| Compound | Symmetry | Method | Excess enthalpy over a mechanical mixture of P4/mmm NiFe and P4/mmm NiPt [meV atom⁻¹] |
|---|---|---|---|
| Ni2FePt | P4/mmm, #123 | EAM (force field) | -83.97 |